DFT results

crystal & symmetry & case & functional & result \\
\hline
Ni7Co2Mn3 & P2/m & ε_biax = -0.8% in the (001) plane & MACE-MPA-0 (machine-learned potential) & volume 11.3 Å^3/atom \\
Sn2ScKO6 & Amm2 & - & revTPSS & theoretical band gap 1.27 eV \\
InGaAsSb & Pmm2 & -1.2% biaxial strain in the (001) plane & DFT-PBE & volume 29.5 Å^3/atom \\
FeSi-type RuGe & - & ε_biax = +2% in the (111) plane & SevenNet-0 (machine-learned potential) & volume 15.0 Å^3/atom \\